4H-SiC (space group #186), vacancy–Al defect pair (Va_C–Al_Si), 4H polytype, charge -2, spin 1/2, on the hexagonal site of Si and the quasi-cubic site of C, about Cs symmetry, nucleus: C with 4 Si at 1.87 to 1.94 Å, 1.94 Å from the atom with the most spin, mean of 2 alike | HSE06 | ¹³C hyperfine tensor eigenvalue with the smallest absolute value: 27.9 MHz | ¹³C hyperfine principal value A2 (intermediate in magnitude): 28.1 MHz | largest-magnitude principal component of the carbon-13 HFC tensor: 50.1 MHz | core spin-polarisation contribution to the ¹³C Fermi contact term: -7.47 MHz